Calculated properties

We ran DFT-HSE06 on the copper-sulfur pair (CuZn–SO) in B4 zinc oxide (charge +2, spin 1/2, about C1 symmetry, nucleus: Zn with 4 O at 1.91 to 2.03 Å and 1 Cu at 2.59 Å, 2.59 Å from the atom with the most spin) (remark: the isotropic part lacks core polarization) and found that its ⁶⁷Zn principal hyperfine coupling constant (smallest in magnitude) is -5.63 MHz, its middle ⁶⁷Zn A-tensor principal value (ordered by magnitude) is -7.54 MHz and its principal component of A(⁶⁷Zn) with the largest absolute value is -8.61 MHz.